First-principles data

| Crystal | Space group | Case | Method | Mean density of states in a window of roughly ±0.4 eV centred on EF [states/eV per atom] |
|---|---|---|---|---|
| Cu2ZnAsS4 | I-42m | Te substituting for S, 1 in 16 | TM | 0.374 |